1. zircon-type erbium orthovanadate, at 600 kelvin: r2SCAN meta-GGA median heat-carrier MFP 14 nm, median phonon group velocity (heat-carrying modes) 2.9 km/s, median lifetime of the phonons responsible for heat conduction 4.5 ps